Computed values

cassiterite (SnO2), (F_O + v_O) complex, at the lowest point of the migration energy curve; DFT (r2SCAN) (remark: the pair may not be bound; a rival form or path lies close; not checked against measurements); algebraically smallest eigenvalue of Pij, the elastic dipole tensor, in the +3 charge state with EF at the valence-band edge (positive if the crystal expands): -12.7 eV; elastic dipole tensor, middle principal component, q = +3, EF at VBM, positive if the defect expands the lattice: 9.4 eV; largest eigenvalue of the defect force-dipole tensor at charge +3, with the Fermi level at the valence band edge (positive when the defect expands the lattice): 15.0 eV
gaseous ZrFCl2, name: dichlorofluorozirconium; binary-encounter-Bethe (BEB) theory on Hartree-Fock orbitals with an ωB97M-V threshold (remark: not checked against measurements; Hartree-Fock's electronic state may differ from DFT's); maximum total ionisation cross section by electron impact: 10.8 Å²; electron kinetic energy at the ionisation cross-section peak (E_peak): 77 eV
hydroxylated alpha-phase Al2O3 (0001) with 15.3 × 10¹⁴ bridging OH groups per cm², surface O atom (bonded to 2 Al, and to Al of the adsorbate; level with the adsorbate-free surface's top heavy atom) beside the adsorbed product of the step O-H* + AlCl3 → O-AlCl2* + HCl, at a coverage of 0.73/nm²; r²SCAN on r²SCAN+rVV10 geometries (remark: the product may have lower forms); ground-state q_Bader(O): -1.65 e; Bader charge on core-ionised O, counting the hole's positive charge: -0.93 e
clean (-111) face of ZrO2 in the monoclinic phase, C atom (bonded to 3 H and C; one of 4 alike) of intact adsorbed Hf(NEtMe)4, at a coverage of 0.75/nm²; HSE06 ΔSCF on r²SCAN+rVV10 geometries (remark: not checked against measurements); carbon 1s core-electron binding energy shift (ΔCEBE) from the C site with 3 H and one C as bonded neighbours in an isolated TEMAH molecule: -0.36 eV
gas-phase dissociative electron attachment e⁻ + InH2(OMe) → InH2⁻ + OCH3; r²SCAN-D4//ωB97X-D3(BJ) (remark: not checked against measurements); thermochemical reaction threshold ΔE(0 K): 1.81 eV
hydroxylated bixbyite In2O3(111), with 3.4 bridging OH per nm², reaction O-GaMe2* + H2O → O-GaMe(OH)* + CH4 (co-reactant's ligand exchange; following O-H* + GaMe3 → O-GaMe2* + CH4; the grafted Ga is bonded to one O and one OH of the surface), 1.78 nm² cell; transition-state theory on ωB97M-V//r²SCAN+rVV10 (remark: r2SCAN+rVV10 missed its lab check on barriers; the barrier may be largely the molecule's release from another site); log10[k(400 °C)/s⁻¹], starting from the adsorbed state: 3.4
an isolated pair of neutral N and S atoms, lowest electronic state found, the interaction energy over the bare nuclei's repulsion; scalar-relativistic r²SCAN (remark: not checked against measurements); screening function at an interatomic distance of 0.8 Å: 0.0333; screening function at an interatomic distance of 0.9 Å: 0.0195; screening function at an interatomic distance of 1 Å: 0.00998; screening function at an interatomic distance of 1.1 Å: 0.00366; screening function at an interatomic distance of 1.2 Å: -0.000352; screening function at an interatomic distance of 1.3 Å: -0.00275
(100)-oriented freestanding β-Ga2O3 (C2/m) film 6 cation layers thick, clean (2×1) slab, indexed to a 12.2 Å × 3.0 Å × 5.8 Å cell; r²SCAN on r²SCAN+rVV10 geometries (remark: not checked against measurements); E_surf (mean of both faces): 0.68 J m⁻²; energy relative to the bulk β (C2/m) phase: 124.2 meV per cation; absolute electrostatic potential energy difference between the vacuum regions on either side of the slab: 0.00 eV
splitting of chemisorbed CH3CCH into adsorbed CH3CC and a hydrogen adatom on Al-terminated θ-CuAl2(001); RPBE//rev-vdW-DF2; forward activation barrier from the adsorbed reactant: 1.63 eV; transition-state energy referenced to the vapor-phase reactant: 0.04 eV
the reaction Mo(OH)Cl4* → MoOCl4* + H* on Mo(111); optB88-vdW//rev-vdW-DF2 (remark: the same calculation in rev-vdW-DF2 missed its lab check; only an estimate, as no saddle converged; a reactant or product has no intact minimum; further bonds break past the saddle); forward activation barrier from the adsorbed reactant: 1.34 eV
rutile TiO2, (101) film clamped to the lattice of WO2, space group P1, the ideal rutile cell's axes; r²SCAN+rVV10 (remark: not checked against measurements); cell parameter a: 4.656 Å; unit-cell edge length b: 4.887 Å; c: 2.919 Å; formula-unit volume: 33.17 Å^3; maximum deviation of the cell angles from 90°: 2.9 deg
[Co(NO3)2(H2O)3](aq), octahedral, quartet, ligand bound by 3 O; ligand, in any protonation state: nitrate; ωB97M-V/SMD//B3LYP-D4 with 12 explicit outer waters; Σq_IAO(outer H2O): 0.21 e
polar orthorhombic (Pca21) Hf0.5Zr0.5O2 with Ca on 3.12% of the cation sites, compensating vacancies on 1.56% of the O sites and uncompensated vacancies on 1.56% of the O sites, stress-free, one quasi-random Zr16Hf15CaO62 cell, lowest unconstrained path found for polarization reversal in 32 formula units; DFT (PBEsol) (remark: not checked against measurements; the saddle is unconfirmed; a path that begins at a vacancy wasn't tried); ΔEsw (switching barrier): 41.1 meV per formula unit
cleavage of the Si–N bond by aqueous HF2⁻ in the Si(OH)3-N(CH3)2 cluster model of SiCN, explicit solvation by 3 further H2O, 1 mol dm⁻³ etchant, by an associative mechanism; LC-ωPBE-D3(BJ)/SMD//B3LYP-D4 (remark: this method missed its lab check; ωB97M-V's Si-N barriers are far below those from measured etch rates); Gibbs energy of activation at 25 °C taken as the largest increase from the reactants or any preceding minimum: 29.4 kJ mol⁻¹; log10(k_Eyring/s⁻¹) per bond at 25 °C with 1 mol/L etchant: 7.6
bare β-Si3N4(10-10), etch step HCl(g) → Cl (on 1 Si) + H (on 1 N) (HCl splitting its H-Cl bond, starting over Si and N), 1.32 nm² cell; transition-state theory on r²SCAN+rVV10 (remark: not checked against measurements; a barrierless path may exist); log base 10 of the per-second reaction rate constant of the adsorbed species at 25 °C: 10.5; log base 10 of the per-second reaction rate constant of the adsorbed species at 250 °C: 11.4; log base 10 of the per-second reaction rate constant of the adsorbed species at 600 °C: 11.8
second transition state in the aqueous oxidation of the Si-Si bond of Si(SiH3)(PH2)(OH)-SiH3 (a cluster model of silicon with phosphorus) by peracetic acid, 3 further explicit waters, etchant at 1 mol/L, multistep oxidation; at this point: Si-O forms, Si-Si breaks and O-O breaks; ωB97M-V/SMD//B3LYP-D4; Wiberg bond index of the Si–Si bond to the leaving group: 0.78; IAO partial charge of the central Si: 0.87 e; net atomic charge of the leaving Si from IAO population analysis: 0.34 e
gaseous SnF4(C2H4)⁻, doublet, anion of: (ethylene)tetrafluorotin; ωB97X-D3(BJ); maximum Hirshfeld atomic spin population for F: 0.02; Hirshfeld spin population on the ethylene ligand: 0.85
a shorted capacitor of polar (Pca21) ZrO2 (001) between O-ended IrO2(100) electrodes, 8 cation planes thick, rutile IrO2 strained to fit the film, single domain, polarization counted from cubic fluorite, polarity named as it started, planes counted from the interface that the polarization points away from; r²SCAN+rVV10 (remark: not checked against measurements; the film didn't stay uniform, so its phase and any polarization are only the starting ones; an electrode reconstructed; an interface reacted); layer-projected DOS at the Fermi energy, cation layer 7: 0.0021 per eV per cation; layer-projected DOS at the Fermi energy, cation layer 8: 0.036 per eV per cation
gas-phase dissociation BCl2(OPh) → BCl2 + OPh; PBE0-D3(BJ)//ωB97X-D3(BJ) (remark: not checked against measurements); BDE(0 K): 4.74 eV
dissociation of adsorbed SiF4 into adsorbed SiF3 and F on Ni/Si-terminated NiSi(010) (b < a < c setting); harmonic transition-state theory on RPBE//rev-vdW-DF2; log10 of the forward rate coefficient in s⁻¹ at 200 °C: 1.5; log10 of the forward rate coefficient in s⁻¹ at 300 °C: 3.3; log10 of the forward rate coefficient in s⁻¹ at 400 °C: 4.6; 300 °C reverse rate constant per site at unit coverages, log10(k/s⁻¹): -0.5; log10 of the reactive sticking coefficient at 300 °C: -12.6
amorphous In-Ga-Zn oxide (In:Ga:Zn = 1:1:4), Zn atom (bonded to 4 O; 3.98 Å from the defect) at interstitial H (charge -1; as H on metal; nearest metals Zn at 1.6 Å, Zn at 1.7 Å, Zn at 2.9 Å, Ga at 3.2 Å and In at 3.5 Å); HSE06 on r²SCAN geometries (remark: such values missed their lab check; a learned potential made the glass; usually not the lowest form at this charge; includes a lasting rearrangement of the glass); C_Q (e²qQ/h) of ⁶⁷Zn: 24.6 MHz
ion-pair production in the gas phase (e + BiF4 → BiF3⁺ + F⁻ + e); CCSD(T)//ωB97X-D3(BJ) (remark: not checked against measurements); thermochemical reaction threshold ΔE(0 K): 9.99 eV
amorphous ternary oxide containing indium and gallium in a mole ratio of 1 to 1, O atom (bonded to 3 In and 1 Ga; to 2 In and 1 Ga without the defect; 3.25 Å from the defect) at interstitial H (charge -1; as a hydroxyl; nearest metals In at 2.6 Å, In at 2.7 Å, Ga at 2.8 Å, In at 2.8 Å and In at 3.0 Å); LAK on r²SCAN geometries (remark: such values missed their lab check; a learned potential made the glass; the structure isn't a minimum in HSE06; metals trap two of the electrons, and in HSE06 such forms are almost never as stable as charge +1; includes a lasting rearrangement of the glass); nuclear quadrupole coupling constant C_Q of ¹⁷O: -1.99 MHz
gas-phase reaction WI2 → WI + I; a collision-limit estimate on CCSD(T)//PBE0-D3(BJ) (remark: not checked against measurements); log10 of the upper limit to the high-pressure-limit rate constant (s⁻¹) at 200 °C: -18.3; log10 of the upper limit to the high-pressure-limit rate constant (s⁻¹) at 300 °C: -12.4; log10 of the upper limit to the high-pressure-limit rate constant (s⁻¹) at 400 °C: -8.3
the reaction Ru(C2H5)Cp(CO)2* → Ru(C2H4)Cp(CO)2* + H* on Ru(0001) precovered with 5.0 O per nm², 1.59 nm² cell; RPBE//rev-vdW-DF2 (remark: the reactant is unbound in this method, so this means little); forward activation barrier from the adsorbed reactant: 1.17 eV
interstitial H in amorphous In-Ga-Zn oxide (In:Ga:Zn = 4:2:3), mean over samples; DFT (r2SCAN) (remark: a learned potential made the glass; the activation energy is too high, to judge by measurements); percolation threshold energy for long-range hopping above the most stable site, charge state +1: 1.46 eV
gas-phase dissociative ionization e⁻ + As(iPr)Cl2 → As(iPr)Cl + Cl⁺ + 2 e⁻; B2GP-PLYP-D3(BJ)//ωB97X-D3(BJ) (remark: not checked against measurements); thermochemical reaction threshold ΔE(0 K): 16.17 eV
a 5-atom Pd cluster on Cu(100), lowest form found, unreacted with the surface; r²SCAN+rVV10 (remark: this method missed its lab check; a larger cell may hold a lower, longer shape; rests on an intact structure that is metastable against reacting with the surface; this method wrongly makes the bulk metal magnetic); ΔE per atom relative to bulk metal: 0.19 eV
unmodified WO3(001) in the monoclinic phase, ordered monolayer of the phosphonic acid C12H24F3O3P (R-PO(OH)2 → RPO3H* + H*, R = 12,12,12-trifluorododecyl, H* on a surface anion); r²SCAN+rVV10 on rev-vdW-DF2 geometries (remark: this kind of calculation missed its lab check; at one density or more, protons moved, so the layer isn't quite the equation's product); optimal packing density in terms of energy per molecule, comparing 1.84 and 3.69: 3.69 molecules/nm²
2×1-reconstructed Si(100) with both atoms of each dimer terminated by one H apiece, reaction RuCpEt(CO)2 → Ru(C5H5)(CO)2* + Et* (opening one of the surface's Si-Si bonds; RuCpEt(CO)2 = dicarbonyl(cyclopentadienyl)(ethyl)ruthenium), A = 1.18 nm² per cell; rev-vdW-DF2//r²SCAN+rVV10 (remark: not checked against measurements); final-state energy with products adsorbed, relative to reactants at infinite separation: -1.22 eV
thermal ALD of RhAl on Al/Rh-terminated RhAl(110) from Rh(acac)(CO)2, then Al(CH3CH(CH2)CH3)3, doses: 10 Pa for 2 s then 100 Pa for 10 s, with 5 s purges, acac: acetylacetonate; a mean-field microkinetic model on r²SCAN+rVV10//rev-vdW-DF2 (worse than guessing on published processes) (remark: this model missed its lab check; the model has no sink for the precursor's carbon, so any that stays limits growth; saturation is unsure, as dense layers rebuild the surface; no growth of RhAl, with solid Al2O3 favoured; that may be false, as this functional puts deposition too far uphill); net Al deposition per ALD cycle at 100 °C: 0.00 atoms/nm²; net Rh deposition per ALD cycle at 100 °C: 0.00 atoms/nm²
free-standing (110) film of 7 cation layers cut from zinc blende (F-43m) ZnO, Miller indices referred to a 4.5 × 4.5 × 4.5 Å cell, clean surface; HSE06 on r²SCAN+rVV10 geometries (remark: not checked against measurements); E_surf (mean of both faces): 1.03 J m⁻²; energy difference ΔE relative to the bulk P63mc wurtzite polymorph: 289.8 meV per cation; energy of the crystal that it was cut from relative to the bulk wurtzite (P63mc) phase: 22.5 meV per cation; absolute electrostatic potential energy difference between the vacuum regions on either side of the slab: 0.00 eV